First-principles data

LAK on r2SCAN geometries gives an O atom (bonded to 3 In; 3.38 Å from the defect) at interstitial H (charge -1; as H on metal; nearest metals Ga at 1.6 Å, In at 2.3 Å, In at 2.9 Å, In at 3.5 Å and In at 3.6 Å) in indium gallium oxide (amorphous, 2 In per 1 Ga) (remark: such values missed their lab check; a learned potential made the glass; usually not the lowest form at this charge; includes a lasting rearrangement of the glass) a nuclear quadrupole coupling constant C_Q of ¹⁷O of 3.42 MHz. r2SCAN with half a core hole gives an O atom (neighbours Zn at 1.98 Å (which has 4 O), Zn at 2.11 Å (3 O), In at 2.13 Å (6 O), In at 2.16 Å (5 O); 2.82 Å from the defect) at an O vacancy (charge 0; the missing O was bonded to 2 In and 1 Zn; nearest metals Zn at 1.7 Å, In at 1.8 Å, In at 2.3 Å, Ga at 3.2 Å and Ga at 3.2 Å) in a-InGaZnO4 (cooling rate 270 K/ps) (remark: such values missed their lab check; a learned potential made the glass) an O K-edge XAS onset shift vs. the same atom in the defect-free structure of -0.52 eV and a centre-of-gravity shift of the O K-edge absorption spectrum with respect to the same atom in the defect-free cell of -0.13 eV. r2SCAN+rVV10 with HSE06 band edges predicts that a H substitutional on Se in ordered GeSe0.75S0.25 (space group #2) (ordered alloy, Wyckoff site 2i with 3 Ge neighbors at an average distance of 2.57 Å, chemical potentials of the pure elements) (remark: not checked against measurements) has a midgap formation energy of 1.92 eV and a ground-state defect charge for EF − EV = Eg/2 of -1 e. hybrid DFT (HSE06) gives a pair made of a Ga substitutional on Si and a Sn substitutional on Si in quartz (silica) (space group #154) (charge 0, spin 1/2, about C1 symmetry, nucleus: O with 1 Si at 1.59 Å and 1 Ga at 1.75 Å, 2.78 Å from the atom with the most spin) a ¹⁷O A-tensor eigenvalue of smallest magnitude of 3.93 MHz, a ¹⁷O HFC principal value Aii (second largest in magnitude) of 4.03 MHz, a ¹⁷O principal hyperfine coupling constant (largest in magnitude) of -9.15 MHz and a core correction A1c to the ¹⁷O Fermi-contact hyperfine coupling of 3.38 MHz. DFT (r2SCAN) predicts that an In atom (neighbours O at 2.06, 2.13, 2.16 and 2.19 Å; H at 1.87 Å; nearest metal Ga at 3.14 Å; 1.87 Å from the defect) at interstitial H (charge -1; as H on metal; nearest metals In at 1.9 Å, In at 2.0 Å, Ga at 2.7 Å, In at 3.2 Å and In at 3.2 Å) in indium gallium oxide (amorphous, 3 In per 1 Ga) (remark: such values missed their lab check, which had only other elements; a learned potential made the glass; usually not the lowest form at this charge; includes a lasting rearrangement of the glass; the sign means little, as η is near 1) has a ¹¹⁵In quadrupole coupling C_Q (eQV_zz/h) of 317 MHz and an EFG asymmetry parameter η of 0.96. LC-ωPBE-D3(BJ)/SMD//B3LYP-D4 gives the aqueous cleavage of the Si-C bond of Si(OH)3-CH2F (a cluster model of a low-k film, as made or after a plasma) by water (3 further explicit waters, in pure water, associative path) (remark: this method missed its lab check; in ωB97M-V/SMD it lies below a neighboring minimum, so is no barrier from that side) a Gibbs free energy of the first transition state (Si-O bond formation and 2 H transfers) relative to the separated reactants at 25 °C of 82.1 kJ mol⁻¹. LAK on r2SCAN geometries predicts that an H atom (neighbours Zn at 1.66 Å (which has 3 O), Ga at 1.74 Å (4 O); nearest O at 2.50 and 2.58 Å) at an O vacancy holding one H (charge -1; as H on metal; the missing O was bonded to 1 In, 1 Ga and 1 Zn; nearest metals In at 1.9 Å, Ga at 2.0 Å, Zn at 2.4 Å, In at 2.5 Å and Ga at 3.0 Å) in amorphous oxide with a metal composition of In:Ga:Zn = 3:2:1 (remark: such values missed their lab check, which had only other elements; a learned potential made the glass; it may ionize in a larger cell; metals trap two of the electrons, and in HSE06 such forms are almost never as stable as charge +1; includes a lasting rearrangement of the glass) has a quadrupolar coupling C_Q(²H) of 0.052 MHz and an EFG asymmetry parameter η of 0.60. r2SCAN on r2SCAN+rVV10 geometries predicts that a free-standing HfO2 slab (parent phase: polar orthorhombic Pca21, orientation: (010), cation layers: 6) (polar c axis, 2 NH substituting for O per face in a 26 Å² surface cell) (remark: not checked against measurements; the bare film is only metastable) has an E_sub per O replaced by NH (referenced to the clean slab, NH3 consumed, H2O formed, negative if favored) of 0.922 eV.